ZrB2 (P6/mmm), Pd substituting for B (Pd(B))
functional: DFT (r2SCAN)
Bader charge on Pd: -1.33 e
atomic magnetic moment of palladium: 0 Bohr magnetons
Ω_rel: 15.6 Å³
shortest palladium-boron distance: 2.05 Å
shortest palladium-zirconium distance: 2.64 Å

diamond cubic Si, interstitial C atom paired with Sn on a lattice site (C(i)–Sn(Si)), net spin 1 μB at charge +1 and 0 μB at charge 0
functional: DD-r2SCAN
remark: such values missed their lab check
Eem for electron capture at q = +1 (vertical, if radiative): 0.72 eV
vertical optical transition energy for electron ionization at q = 0: 0.92 eV
photon energy of vertical emission on hole capture at charge 0, if radiative: 0.23 eV
vertical hole photoionization energy of the defect in charge state +1: 0.43 eV

monoclinic HfO2 (P21/c), Nb substituting for Hf paired with C substituting for O (Nb(Hf)–C(O)), charge -2, spin 1/2, on the O site with 4 Hf at a mean 2.20 Å, about C1 symmetry, nucleus: O with 3 Hf at 2.12 to 2.14 Å and 1 Nb at 2.36 Å, 2.36 Å from the atom with the most spin
functional: hybrid DFT (HSE06)
p-projected spin magnetization within the atom's PAW sphere: 0.004 electrons

a-Ga-Zn-O (cation ratio Ga:Zn = 5:1), O atom (bonded to 2 Ga; to 3 Ga without the defect; 3.83 Å from the defect) at an O vacancy (charge +2; the missing O was bonded to 3 Ga; nearest metals Ga at 1.8 Å, Ga at 2.4 Å, Ga at 2.6 Å, Ga at 2.9 Å and Ga at 3.3 Å)
functional: HSE06 on r2SCAN geometries
remark: such values missed their lab check; a learned potential made the glass; includes a lasting rearrangement of the glass
¹⁷O quadrupolar coupling constant C_Q: 5.84 MHz